DFT results

According to r2SCAN+rVV10, a sheet of InTe (two layers, turned 180°, Te over a hollow) has an ionisation energy of 5.20 eV.

According to rev-vdW-DF2, a sheet of MoSeTe (two layers, parallel, Te over a hollow) has a binding energy per unit area between the two layers of 0.348 J m⁻².

At the HSE06 level, a two-dimensional (2D) nanosheet of ZrS2 shows a calculated lowest direct bandgap of 2.581 eV.

According to LDA, a two-dimensional (2D) nanosheet of SnS2 (2L, θ = 0°, S aligned over a deeper S atom) has a CBM depth below vacuum of 5.54 eV.